Simulation summary

Within DFT (r2SCAN), an O atom (bonded to 2 Ga and 2 Zn at 1.87 to 2.07 Å) in a-InGaZnO$_{4}$ (cooling rate 3 K/ps) (defect-free, quenched sample 4) (remark: such values missed their lab check; a learned potential made the glass) is found to have a ¹⁷O quadrupole coupling constant (C_Q) of 2.93 MHz and an asymmetry parameter of the nuclear quadrupole interaction of 0.76. Within HSE06 on r2SCAN geometries, an O atom (bonded to 2 In and 1 Ga; 2.97 Å from the defect) at interstitial H (charge -1; as H on metal; nearest metals Ga at 1.6 Å, In at 2.1 Å, Ga at 2.9 Å, Ga at 3.3 Å and Ga at 3.7 Å) in amorphous In-Ga-Zn-O (In:Ga:Zn = 2:1:1) (remark: such values missed their lab check; a learned potential made the glass; usually not the lowest form at this charge; includes a lasting rearrangement of the glass) is found to have a ¹⁷O quadrupole coupling constant (C_Q) of 4.97 MHz.